Calculated properties

With r²SCAN+rVV10, we obtain for BaCaSnSb2 (Cmc2_1) a shear modulus of 15.6 GPa, a Young's modulus of 40.3 GPa, a Poisson ratio of 0.29, a density of 5.13 g/cm³, a hydrostatic bulk modulus of 31.5 GPa and a universal anisotropy index of 0.42. Calculations on SrIrPdSn2 (P4/nmm) with r2SCAN yield a shear modulus of 38.9 GPa, a Young's modulus of 103 GPa, a Poisson ratio of 0.32, a density of 9.18 g/cm³, a hydrostatic bulk modulus of 94.8 GPa and a universal anisotropy index of 0.12.